compound & system & theory & remark & nuclear quadrupole coupling constant C_Q of ¹⁷O [MHz] \\
\hline
amorphous InGaZnO4 of low density (5.53 g/cm³) & O atom (bonded to 1 In, 1 Ga and 1 Zn at 1.84 to 2.06 Å), defect-free, quenched sample 1 & r²SCAN with semicore states & such values missed their lab check; a learned potential made the glass; the sign means little, as η is near 1 & -5.03 \\